Simulation summary

formula & space group & case & functional & distance from the Cr atom to its nearest neighbour, C (charge +1) [Å] & displacement of the Cr atom from the lattice site (charge +1) [Å] & distance from the Cr atom to its nearest neighbour, C (charge -1) [Å] & displacement of the Cr atom from the lattice site (charge -1) [Å] \\
\hline
4H-CSi & P6$_3$mc, hexagonal & chromium-on-silicon substitution (Cr$_\text{Si}$), on the 2b site with 4 C neighbours at a mean 1.89 Å & r2SCAN meta-GGA & 1.90 & 0.01 & 1.99 & 0.02 \\